Q: What does r2SCAN give for an O atom (bonded to 2 Ga and 1 Zn; 3.56 Å from the defect) at an O vacancy holding one H (charge +1; as H on metal; the missing O was bonded to 2 Ga and 1 Zn; nearest metals Zn at 2.2 Å, Ga at 2.2 Å, Ga at 2.4 Å, Zn at 2.8 Å and Ga at 3.2 Å) in amorphous InGaZnO$_{4}$ (remark: such values missed their lab check; a learned potential made the glass)?
A: The ¹⁷O quadrupolar coupling constant C_Q is 4.92 MHz and the electric field gradient asymmetry parameter is 0.48.